Within DFT-PBEsol, Zn diffusion in the Σ9 symmetric tilt grain boundary of fcc Cu with (221) boundary plane and [1-10] tilt axis (remark: the same calculation in r2SCAN missed its lab check) is found to have an activation energy Q for diffusion parallel to [1-10], incl. any defect formation of 0.98 eV, an activation energy Q for diffusion parallel to [11-4], incl. any defect formation of 0.98 eV, a change in diffusion activation energy from bulk to boundary (direction of lowest activation energy) of -1.03 eV and a minimum Q$_{gb}$ plus segregation energy, relative to lattice diffusion of -1.09 eV.